First-principles data

tantalum boride Ta3B (Pmc2_1) by DFT-r2SCAN → cell volume per atom 14.7 Å³/atom
Pt3CTe (P2/m) by r2SCAN+rVV10 → cell volume per atom 18.1 Å³/atom
niobium germanide Nb7Ge (Pm-3) by DFT-r2SCAN → cell volume per atom 17.7 Å³/atom
tungsten copper silicide WCuSi (Pnma) by DFT-r2SCAN → cell volume per atom 13.1 Å³/atom
GeMoO4 (I41md) by r2SCAN+U → cell volume per atom 10.4 Å³/atom
lanthanum bismuth ruthenium oxide LaBiRuO5 (Pnma) by r2SCAN+rVV10 → cell volume per atom 15.4 Å³/atom
titanium chromium carbide Ti3CrC (P2/m) by DFT-r2SCAN → cell volume per atom 13.8 Å³/atom
LuMgCo2 (Pmma) by DFT-r2SCAN → cell volume per atom 17.6 Å³/atom